Within LAK on r²SCAN geometries, an O atom (bonded to 2 In and 1 Ga; 3.42 Å from the defect) at an O vacancy (charge +2; the missing O was bonded to 1 In, 1 Ga and 1 Zn; nearest metals In at 2.6 Å, Zn at 2.7 Å, Zn at 2.8 Å, Ga at 2.9 Å and In at 3.1 Å) in non-crystalline InGaZnO4 formed by cooling at 270 kelvin per picosecond (remark: such values missed their lab check; a learned potential made the glass; includes a lasting rearrangement of the glass) is found to have a ¹⁷O QCC (C_Q) of 4.73 MHz.